First-principles data

CCSD(T)//ωB97X-D3(BJ) gives the gas-phase dissociative ionization e⁻ + GeH3(SiMe3) → GeH2(SiMe3) + H⁺ + 2 e⁻ (remark: not checked against measurements) a thermochemical threshold energy at 0 K of 17.06 eV.

optB88-vdW//r2SCAN+rVV10 predicts that the reaction O-H* + Ti(NMe2)4 → O-Ti(NMe2)3* + HNMe2 (Ti(NMe2)4 = tetrakis(dimethylamido)titanium) at a full inhibitor layer of (dimethylamino)trimethylsilane (bound by SiMe3(NMe2) + H* → SiC3H9* + C2H7N; 3.4 per nm²), less one molecule per cell, on amorphous TiO$_2$ surface bearing 4.1 OH groups per nm² (1.46 nm² periodic slab model) (remark: not checked against measurements; one patch of a glass that a learned potential made) has a transition-state energy (relative to the separated reactants) of -1.14 eV, a reaction energy (from the separated reactants to the adsorbed products) of -1.86 eV and a reaction energy (from the separated reactants to the separated products) of -1.60 eV.

RPBE//PBE0-D3(BJ) gives the gas-phase reaction Al(EtCp)(CH3)2 → Al(CH3)3 + cyclo[C(CH2)CHCHCHCH] (remark: the same calculation in ωB97M-V missed its lab check on main-group barriers; a bond opens before this saddle, over an unknown barrier) an activation enthalpy at 298 K (one step) of 160.7 kJ/mol.

r2SCAN+rVV10 with HSE06 band edges + a hydrogenic model with r2SCAN's band mass predicts that H on the Se site (HSe) in hexagonal cadmium(II) selenide (remark: spin-orbit coupling matters here, and is left out; this method missed its lab check) has a transition level above valence band (+1/0) of 1.57 eV and a transition level below conduction band (+1/0) of 0.02 eV.

DFT (r2SCAN) gives an In atom (bonded to 5 O; 3.83 Å from the defect) at an O vacancy (charge 0; the missing O was bonded to 1 In, 1 Ga and 1 Zn; nearest metals Ga at 1.4 Å, In at 1.8 Å, Zn at 2.5 Å, In at 3.5 Å and In at 3.5 Å) in In-Ga-Zn oxide (amorphous, 1:1:4 metal atomic ratio) (remark: not checked against measurements; a learned potential made the glass; with the core hole its sign may differ) an initial-state In 1s binding-energy shift (relative to its element's mean in the defect-free film) of 0.37 eV and an initial-state In 1s binding-energy shift (relative to the same atom without the defect) of 0.01 eV.

detailed balance with unit sticking on rev-vdW-DF2 predicts that C2H2 adsorbed on Co(0001) (remark: this method missed its lab check on binding energies) has a log10 of the desorption rate constant in s⁻¹ (200 °C) of -14.0, a log10 of the desorption rate constant in s⁻¹ (300 °C) of -8.7 and a log10 of the desorption rate constant in s⁻¹ (400 °C) of -4.9.

PBE0-D3(BJ) predicts that the gas-phase reaction AlMe2(SiMe3) → AlMe2 + SiMe3 (remark: not checked against measurements) has a bond dissociation enthalpy at 298 K of 272.6 kJ/mol and a reaction entropy at 298 K and 1 bar of 146 J/(mol K).

DFT (r2SCAN) predicts that Si at the coincidence interface of Ru(0001) with N-terminated wurtzite AlN(000-1) (substituting for Ru 1.0 Å from the interface plane, one solute atom per 0.76 nm², matched at 4:3 surface cells, rotated by 30°, AlN strained by 0.5% and 0.5%) (remark: not checked against measurements; an idealized interface, with no sites tried inside the AlN) has a segregation energy from a substitutional site in bulk Ru (negative if bound) of -0.44 eV.

HSE06 on r2SCAN geometries gives an O atom (bonded to 2 In and 1 Zn; 3.69 Å from the defect) at an O vacancy holding one H (charge -1; as H on metal; the missing O was bonded to 2 In and 2 Zn; nearest metals In at 1.7 Å, Zn at 1.9 Å, Zn at 2.0 Å, Zn at 2.6 Å and Zn at 3.3 Å) in In-Ga-Zn oxide (amorphous, 1:1:2 metal atomic ratio) (remark: such values missed their lab check; a learned potential made the glass; it may ionize in a larger cell; metals trap two of the electrons, and in HSE06 such forms are almost never as stable as charge +1; includes a lasting rearrangement of the glass; the sign means little, as η is near 1) a quadrupole coupling C_Q of ¹⁷O of -3.06 MHz.

RPBE on rescaled PBEsol geometries predicts that a free-standing 1.26 nm diameter [111] nanowire of CoAl (Pm-3m) (54 atoms per repeat, as Al27Co27, 300 K, current along the wire) (remark: not checked against measurements; functionals differ widely on its moments; the k-mesh may miscount a channel) has a ballistic conductance of 9.66 G₀, a ballistic conductance per cross-sectional area of 0.582 ×10¹⁵ S/m², a ratio to the bulk's ballistic conductance per area of 1.38, a ratio to the bulk's conductivity (at the same constant relaxation time) of 0.681 and a share of the ballistic conductance in the majority spin channel of 44 %.

DD-r2SCAN predicts that Pb on the Hf site (PbHf) in baddeleyite-type hafnium(IV) oxide (spin magnetic moments of 1 and 0 μB in charge states +1 and 0, respectively) (remark: the host also self-traps holes; from an extrapolated curve; such barriers missed their lab check, and real ones can be far lower) has a classical capture barrier from the configuration-coordinate curves (hole capture at charge 0) of 0.05 eV and a Marcus capture barrier (hole capture at charge 0) of 0.06 eV.

hybrid DFT (HSE06) predicts that the vacancy–vacancy complex (VO–VSi) in disilicon dinitride oxide (Cmc2$_1$) (charge 0, spin 1, about C1 symmetry, nucleus: O with 2 Si at 1.61 to 1.64 Å, 5.21 Å from the atom with the most spin) (remark: the ground state is unsure) has an isotropic ¹⁷O hyperfine coupling a of -2.17 MHz, an axial ¹⁷O hyperfine coupling b (A∥ = a + 2b) of -1.14 MHz, a quadrupole coupling eQVzz/h of ¹⁷O of -5.34 MHz, a field-gradient asymmetry η of 0.08, a net spin on the atom (in its Voronoi cell) of 0.011 electrons and a net s spin on the atom (in its PAW sphere) of 0.001 electrons.

HSE06-D3(BJ)//r2SCAN+rVV10 predicts that the reaction O-H* + SiH2(NEt2)2 → O-SiH(NEt2)2* + H2 (first ligand exchange) on a-SiO$_2$ slab with a surface OH concentration of 4.1 per nm² (computational cell spanning 1.45 nm^2) (remark: one patch of a glass that a learned potential made) has a computed gap of the thin slab with its surface states (before the step) of 7.32 eV, a highest occupied level of the slab (before the step, relative to vacuum) of -9.09 eV, a lowest unoccupied level of the slab (before the step, relative to vacuum) of -1.78 eV, a computed gap of the thin slab with its surface states (at the transition state) of 4.62 eV, a computed gap of the thin slab with its surface states (after the step, with any gaseous product gone) of 4.78 eV and a highest occupied level of the slab (after the step, with any gaseous product gone, relative to vacuum) of -6.06 eV.

LDA on r2SCAN+rVV10 geometries predicts that a KNbO$_3$(001) thin-film capacitor (polar tetragonal P4mm phase) with Co-terminated CoAl(001) electrodes at zero bias (short circuit) (abrupt interfaces, CsCl-type CoAl strained to match a single-domain, KO-terminated film of 17 cation planes) (remark: not checked against measurements; sensitive to spin; carriers spilled into the film in r2SCAN+rVV10, so barriers and fields reflect a pinned band edge, not the interface) has an out-of-plane electric field in the film (negative if it opposes the polarization) of -2.0 MV/cm.

a mean-field microkinetic model on r2SCAN+rVV10//rev-vdW-DF2 (worse than guessing on published processes) gives thermal ALD of Rh on Rh(111) from Rh(EtCp)(CO)2, then chd (doses: 10 Pa for 2 s then 100 Pa for 10 s, with 5 s purges, chd: 1,3-cyclohexadiene) (remark: this model missed its lab check; the model has no sink for the precursor's carbon, so any that stays limits growth; the slab's lower magnetic state isn't used; no growth of Rh, with solid C favoured; that may be false, as this functional puts deposition too far uphill) a net Rh growth per cycle (200 °C) of 0.00 atoms/nm², a net Rh growth per cycle (300 °C) of 0.00 atoms/nm² and a net Rh growth per cycle (400 °C) of 0.00 atoms/nm².

RPBE//rev-vdW-DF2 gives the reaction SiF2I2* → SiF2I* + I* on Ru/Si-terminated CsCl-type RuSi(110) (remark: an adsorbed state has a lower form, perhaps behind a barrier; it probably has a faster way to split; the reactant is unbound in this method, so this means little) an activation barrier from the adsorbed reactant of 0.25 eV.

rev-vdW-DF2 predicts that Nb substitutional at the W site of freestanding single-layer 2H-WSe$_2$ (remark: depends on the cell's size; a carrier spreads over the cell; not checked against measurements) has a formation energy when neutral (from bcc Nb and bcc W) of -0.81 eV.

harmonic transition-state theory on optB88-vdW//rev-vdW-DF2 gives the elementary step Ta(CH$_2$)(CH$_3$)$_2$Cl$_2$* + * → Ta(CH$_3$)$_2$Cl$_2$* + CH$_2$* on Si-terminated TaSi$_2$(10$\bar{1}$2) (remark: the same calculation in rev-vdW-DF2 missed its lab check on barriers; the barrier may be far too high, as the path may not begin at the reactant's lowest pose) a log10 of the forward rate constant in s⁻¹ (200 °C) of 3.4, a log10 of the forward rate constant in s⁻¹ (300 °C) of 5.0 and a log10 of the forward rate constant in s⁻¹ (400 °C) of 6.2.

DD-PBE0 gives amorphous In-Ga-O (In:Ga = 2:1) containing one interstitial O$_2$ molecule (at a site beside a void where it rests at charge 0 as a triplet O2 molecule, with O bonded to In at 2.40 Å, and O bonded to In at 2.63 Å, Fermi level at the conduction band minimum, against O2 gas) (remark: a learned potential made the glass; not checked against measurements, and a related check on crystals missed; without dispersion; one site in one model) a formation energy (charge 0) of 1.52 eV, a formation energy (charge -1) of -0.16 eV and a formation energy (charge -2) of -0.73 eV.

r2SCAN+rVV10 gives polar orthorhombic (Pca21) ZrO2 with Al on 3.12% of the cation sites and F on 1.56% of the anion sites (stress-free, one quasi-random Zr31AlO63F cell) a mean static permittivity (at fixed strain) of 24.8, a static permittivity along the long axis a (at fixed strain) of 20.7, a static permittivity along b (at fixed strain) of 26.5 and a static permittivity along the polar axis c (at fixed strain) of 27.2.

DFT (r2SCAN) gives fcc Cu(111) with one adsorbed N atom per cell (89 Å² surface cell) (remark: not checked against measurements) a fraction of reflected electrons that keep their in-plane wavevector of 0.43 and a fraction of electrons reflected into another band of 0.00.

r2SCAN with HSE06 band edges gives C on O's site in hexagonal La2O3 (P-3m1) (on the 1a site with 6 La + 6 O neighbours at a mean 2.94 Å) a zero phonon line (hole capture at charge 0) of 2.75 eV, a relaxation energy (hole capture at charge 0) of 1.42 eV and an emission width at 300 K (hole capture at charge 0) of 0.66 eV.

r2SCAN-D4//ωB97X-D3(BJ) gives the formation of the CH$_3$⁺/O$_2$⁻ ion pair in electron collisions with free CH$_3$OO molecules (parent molecule: methylperoxyl radical) (remark: not checked against measurements) a thermochemical threshold energy at 0 K of 11.00 eV.

r2SCAN on HSE06 geometries predicts that the vacancy–vacancy complex (VMg–VO) in magnesium monoxide (charge -1, spin 1/2, about C4v symmetry, nucleus: O with 6 Mg at 2.09 to 2.12 Å, 3.59 Å from the atom with the most spin, mean of 4 alike) has a quadrupole coupling eQVzz/h of ¹⁷O of 0.03 MHz and a net spin on the atom (in its Voronoi cell) of 0.000 electrons.

hybrid DFT (HSE06) gives the vacancy–vacancy complex (VC–VC) in β-carborundum (energetically preferred configuration in each charge state) (remark: not checked against measurements) a change in formation energy at a hydrostatic volume change of -1.5% (charge 0) of -65 meV, a change in formation energy at a hydrostatic volume change of +1.5% (charge 0) of 43 meV, a change in formation energy at -2% biaxial strain in the (001) plane in the most favourable orientation (charge 0) of -291 meV, a change in formation energy at +2% biaxial strain in the (001) plane in the most favourable orientation (charge 0) of -124 meV, a change in formation energy at -1% strain under uniaxial stress along [110] in the most favourable orientation (charge 0) of -199 meV and a change in formation energy at +1% strain under uniaxial stress along [110] in the most favourable orientation (charge 0) of -97 meV.

DD-RSH-CAM predicts that P at an interstitial site (P$_{\mathrm{i}}$) in rutile magnesium difluoride (P4$_2$/mnm) (remark: a lower state may be missing; the host's gap may be too wide; this method missed its lab check) has a transition level above valence band (+3/+2) of 7.55 eV, a transition level below conduction band (+3/+2) of 6.66 eV, a transition level above valence band (+2/+1) of 7.94 eV, a transition level below conduction band (+2/+1) of 6.26 eV, a transition level above valence band (+1/0) of 9.20 eV and a transition level below conduction band (+1/0) of 5.01 eV.

PBE0-D3(BJ) gives the gas-phase reaction SiMe3(NH2) → SiMe2(NH2) + Me a Si-C distance to the leaving ligand in the reactant of 1.877 Å, a total Wiberg-Mayer bond order to the leaving ligand of 0.84, a relaxed force constant of the bond that breaks of 278 N/m, a Bader charge on the leaving ligand in the reactant of -0.73 e and an electronic dissociation energy to unrelaxed fragments of 418 kJ/mol.

transition-state theory on optB88-vdW//r2SCAN+rVV10 predicts that the reaction Ru(EtCp)2 → C14H17Ru* + H* (by C-H scission; Ru(EtCp)2 = bis(ethylcyclopentadienyl)ruthenium) at a full inhibitor layer of 3-hexyne (bound by hexyne → C6H9* + ½ H2; 3.3 per nm²), less one molecule per cell, on bare Mo(110) (1.54 nm² cell, gas at 10 Pa) (remark: not checked against measurements; assumes that the H is carried off; with estimated vibrations) has a log10 of the net rate per site in s⁻¹, ignoring competing reactions (150 °C) of 2.1, a log10 of the net rate per site in s⁻¹, ignoring competing reactions (250 °C) of 1.4 and a log10 of the net rate per site in s⁻¹, ignoring competing reactions (350 °C) of 1.0.

DFT-LDA gives Ga-substituted wurtzite Al$_{0.67}$Sc$_{0.33}$N (16.7% cation-site substitution) (film orientation (0001), +1% biaxial strain, Al$_{24}$Sc$_{16}$Ga$_8$N$_{48}$ simulation cell, one quasi-random structure) (remark: not checked against measurements) a lattice constant a of 3.282 Å and a lattice constant c of 4.912 Å.

TASK on r2SCAN geometries predicts that 4H-SiC (P63mc) with N on 1.56% of the C sites (7.6×10²⁰ cm⁻³) (periodic array of neutral dopants, site beside 4 Si (quasi-cubic), at the undoped r2SCAN lattice, site symmetry 3m, no spin-orbit coupling) (remark: not checked against measurements; another form is close in energy, and other methods may prefer it; the Fermi level is uncertain) has a Fermi level above the conduction band edge of 0.333 eV.

r2SCAN+rVV10 predicts that a free-standing (010) slab of polar orthorhombic (Pca21) Hf$_{0.5}$Zr$_{0.5}$O$_2$ with 6 cation layers (polar axis c, Hf and Zr in alternate planes, with 1 × (3 O replaced by 2 N) on each face per 27 Å² cell) (remark: not checked against measurements; the k-mesh can miss a band edge) has an electron affinity (from the bulk band edge, face with the higher vacuum level) of 2.84 eV and an electron affinity (from the bulk band edge, face with the lower vacuum level) of 1.46 eV.

DFT (PBEsol) gives S on the Al site at the coincidence interface between Al$_3$Sc(111) and N-terminated TiN(111) (area per solute 0.87 nm², supercell with 1:4 surface cells, rotation angle 0°, in-plane strains in TiN of -3.4% and -3.4%) (remark: the same calculation in r2SCAN missed its lab check; an idealized interface, with no sites tried inside the TiN; the conductor would break within itself first) a Rice-Wang change in the work of separation per solute atom (negative if embrittling) (solute on the TiN fracture surface) of 1.23 eV.